Q: What does SCAN+rVV10 give for cubic MgScIrPt [F-43m]?
A: The mean Fermi velocity is 4.724 10⁵ m/s.

Q: What does r2SCAN give for tetragonal Nb2MoZn [P4/mmm] (-2.25% axial strain in the [110] direction) (remark: doubtful)?
A: The mean Fermi velocity is 4.295 10⁵ m/s.

Task: estimate the vdW-DF-C09 result for CaLaZnCu [P3m1] (remark: doubtful).
Answer: mean Fermi velocity 2.384 10⁵ m/s

Q: What does PBEsol give for orthorhombic ordered Ba0.75Sr0.25 [Cmmm] (remark: doubtful)?
A: The mean Fermi velocity is 2.765 10⁵ m/s.